DFT results

When Si on an interstitial site at the Frank sessile partial dislocation of interstitial type in cubic Si (Fd-3m, No. 227) (Burgers vector 1/3⟨111⟩, line along ⟨110⟩, fault plane (111), core structure: 5/7 ring, with every atom fourfold, one defect per 15.4 Å of line) is calculated with r²SCAN (remark: this method missed its lab check), the defect–dislocation binding energy at EF = EV + 0.16 eV, positive for attraction is 2.35 eV and the defect–dislocation binding energy at EF = EV + 0.42 eV, positive for attraction is 2.87 eV.

We ran dielectric-dependent r²SCAN hybrid on r²SCAN geometries on Si-site Al impurity at the Lomer edge dislocation with C core in cubic SiC (F-43m, No. 216) (Burgers vector 1/2⟨110⟩, line along ⟨110⟩, glide plane (001), core structure: 5/7 ring, one defect per 12.3 Å of line) (remark: the same calculation in r2SCAN missed its lab check in Si; the crystal between the cell's cores is strongly sheared) and found that its binding energy to the dislocation in charge state -1 (positive = attractive) is 1.26 eV.

We ran HSE06 on r²SCAN geometries on Cu_Ga substitutional defect at a 90° Shockley partial with As core in cubic GaAs (gallium arsenide) (F-43m, No. 216) (Burgers vector 1/6⟨112⟩, line along ⟨110⟩, glide plane (111), core structure: glide set, with the double-period reconstruction, one defect per 16.0 Å of line) (remark: the same calculation in r2SCAN missed its lab check in Si; includes the potential of a charged line, which depends on the cell) and found that its defect–dislocation binding energy at EF = EV + 0.25 eV, positive for attraction is 0.94 eV and its defect–dislocation binding energy at EF = EV + 1.11 eV, positive for attraction is 1.18 eV.